Computed values

Task: estimate the vdW-DF2 result for ordered Mg₁.₅Cd₀.₅IrSi [Cm, #8].
Answer: density of states within about 0.4 eV of the Fermi level 0.226 states/eV per atom

Task: estimate the r²SCAN+rVV10 result for Nb₈FeS₉ [R3m, #160] (two dopants in close proximity).
Answer: density of states within about 0.4 eV of the Fermi level 0.556 states/eV per atom, spin polarisation near the Fermi level -12.61 %, net spin moment of the cell 5.49 μB and largest spin moment on one atom 3.152 μB

Task: estimate the HISS+SOC result for SrPd₂Sb [Pnma, #62].
Answer: density of states within about 0.4 eV of the Fermi level 0.217 states/eV per atom

Q: What does OFR2 give for Zr2TaVNb12 [Imm2]?
A: The density of states within about 0.4 eV of the Fermi level is 1.473 states/eV per atom.

Task: estimate the DFT (r2SCAN) result for a neutral Al monovacancy (11-fold site) in Mn₂Al₅ [R-3m, #166] (28-atom supercell).
Answer: density of states within about 0.4 eV of the Fermi level 0.639 states/eV per atom

Task: estimate the OFR2 result for Ge at the Al position in NbCo₃Al₂ [P4/mmm, #123] (1 out of 8).
Answer: density of states within about 0.4 eV of the Fermi level 0.537 states/eV per atom

Task: estimate the rev-vdW-DF2 result for Zr₅CoPb₃ [P6₃/mcm, #193].
Answer: density of states within about 0.4 eV of the Fermi level 0.908 states/eV per atom

Task: estimate the DFT-PBEsol result for H at the O position in pyrite-type iridium oxide (3.12% H doping).
Answer: density of states within about 0.4 eV of the Fermi level 0.581 states/eV per atom

Task: estimate the DFT-PBEsol result for Ru at the Ir position in BaIr₂Ga₉ [P6/mmm, #191] (1 out of 4).
Answer: density of states within about 0.4 eV of the Fermi level 0.208 states/eV per atom

Task: estimate the HISS result for Zr at the Sn position in NiAs-type IrSn [P6₃/mmc, #194] (12.5% Zr doping).
Answer: density of states within about 0.4 eV of the Fermi level 0.330 states/eV per atom

Task: estimate the DFT (r2SCAN) result for Pd₂Sn [Pnma, #62].
Answer: density of states within about 0.4 eV of the Fermi level 0.331 states/eV per atom

Q: What does hybrid DFT (HSE06) give for neutral Cu on the Si site (3-fold site) in Ca₂LaCu₄Si₄ [Immm, #71] (33-atom supercell)?
A: The density of states within about 0.4 eV of the Fermi level is 0.336 states/eV per atom.

Q: What does hybrid DFT (HSE06) give for the neutral C interstitial in Pt₉CuIn₂ [P4/mmm, #123] (24-atom supercell)?
A: The density of states within about 0.4 eV of the Fermi level is 0.490 states/eV per atom.

Task: estimate the DFT (r2SCAN) result for La₃YPo₄ [Pm-3m, #221].
Answer: density of states within about 0.4 eV of the Fermi level 0.736 states/eV per atom and highest zone-centre vibration of the computed cell 133.8 cm⁻¹

Q: What does hybrid DFT (HSE06) give for Ga at the Si position in Ca₄Al₃Si [Pmm2, #25] (1 out of 4)?
A: The density of states within about 0.4 eV of the Fermi level is 0.431 states/eV per atom.

Task: estimate the BEEF-vdW result for a neutral B vacancy in YbPt2B [P6222] (36-atom cell).
Answer: density of states within about 0.4 eV of the Fermi level 0.373 states/eV per atom

Task: estimate the hybrid DFT (HSE06) result for a neutral Ge vacancy in Ti3Ta2Ge3 [P63/mcm] (32-atom cell).
Answer: density of states within about 0.4 eV of the Fermi level 0.476 states/eV per atom

Q: What does hybrid DFT (HSE06) give for a neutral Ti monovacancy (11-fold site) in Ti₆CoSe₂ [P31m, #157] (27-atom supercell)?
A: The density of states within about 0.4 eV of the Fermi level is 0.564 states/eV per atom.

Task: estimate the DFT-PBEsol result for Si at the Al position in copper aluminate [I4₁/amd, #141] (1 out of 8).
Answer: density of states within about 0.4 eV of the Fermi level 0.460 states/eV per atom, spin polarisation near the Fermi level -70.13 %, net spin moment of the cell 3 μB and largest spin moment on one atom 0.534 μB

Q: What does r²SCAN+SOC give for a neutral vanadium monovacancy in Hf₂Ti₂VN₅ [R-3m, #166] (40-atom supercell)?
A: The density of states within about 0.4 eV of the Fermi level is 0.414 states/eV per atom.

Task: estimate the DFT (LDA) result for a neutral P monovacancy in K₄PtP₂ [R-3m, #166] (28-atom supercell).
Answer: density of states within about 0.4 eV of the Fermi level 0.682 states/eV per atom

Task: estimate the DFT-PBEsol result for neutral Sc on the Cu site in Sc₂ZrNiCu₂Al₃ [Amm2, #38] (36-atom supercell).
Answer: density of states within about 0.4 eV of the Fermi level 0.710 states/eV per atom

Task: estimate the DFT-PBEsol result for Co3Ru3Ge2Si [P-62m].
Answer: density of states within about 0.4 eV of the Fermi level 1.125 states/eV per atom, spin polarisation near the Fermi level -42.69 % and largest spin moment on one atom 1.380 μB

Q: What does BLYP give for D88 pentatitanium trisilicide?
A: The density of states within about 0.4 eV of the Fermi level is 0.745 states/eV per atom.